Computed values

[DFT-PBEsol] ordered Cd₀.₅Mg₀.₅Se (P3m1): theoretical density = 4.497 g/cm³, mean nearest-neighbour distance = 2.592 Å, lattice parameter a = 4.265 Å, cell parameter along the c axis = 6.906 Å, avg. NN distance at the Mg site (4 neighbors) = 2.579 Å